Simulation summary

Compound, Space group, System, Method, Remark, Result, observed
(100) RbICl surface, "P-1, #2", 13.7 Å thick layer, DFT (LDA), doubtful: it includes the strain energy of another functional's geometry, specific surface energy 0.20 J/m2, -
Ru₂Al₃, "I4/mmm, #139", "Bi_Ru, 1/10 substitution", PET-OMAD-S (machine-learned potential), -, ΔE_sub 3.77 eV, -
Fe2P2O7, C2/m, "(010) surface, 11.9 Å film", DFT (PBEsol), "doubtful: the cells may differ in a second way, such as a distortion that only some of them made, so their differences needn't come from the stated change", VBM depth below vacuum 4.77 eV, -
Rb₂LiCdF₆, "Fm-3m, #225", "Na_Li, 1/4 substitution", HSE12, -, mean density of states in a window of roughly ±0.4 eV centred on EF 0.388 states/eV per atom, -
(001) Nb₂B₃ surface, "Cmcm, #63", 9.3 Å thick layer, HSE12s, -, mean density of states in a window of roughly ±0.2 eV centred on EF 0.240 states/eV per atom, -
In2Si2O7, Fd-3m, "Ge substituting for Si, 1 in 8", B3PW91, -, computed largest Eg near the Fermi energy 3.871 eV; computed HOMO-LUMO energy gap ΔEHL 3.871 eV, -
HfTa₂SnSe₈, "P2/m, #10", "2D sheet, 2-layer", r²SCAN+rVV10, -, vacuum work function 5.31 eV, -
Sc3Pd2Zn3, P-62m, -, DFT (PBEsol), -, E_form -0.58 eV atom⁻¹, -
Y₃AuAl₃Ge₂, "P-62m, #189", -, PET-MAD-S 1.6 (machine-learned potential), -, G_Hill 45.64 GPa; aggregate Young's modulus Y (VRH) 115.9 GPa; single-crystal elastic constant C11 123.4 GPa; single-crystal elastic constant C12 63.43 GPa; single-crystal elastic constant C13 50.91 GPa; single-crystal elastic constant C33 182.7 GPa, -
rock-salt lanthanum monotelluride, -, -, DFT (PBEsol), -, computed band gap 0.00 eV, "band gap 0 eV (NaCl type, a metal, no gap)"
ordered FeTe₁.₅Se₀.₅, "Pm, #6", "V_Se⁰, 24-atom cell, chemical potentials of the pure elements", r²SCAN+rVV10, -, formation energy 3.49 eV, -
RuAuZn₂, "P4/mmm, #123", "Au_Ru⁰, supercell size: 32 atoms", DFT (r2SCAN), -, mean density of states in a window of roughly ±0.4 eV centred on EF 0.320 states/eV per atom, -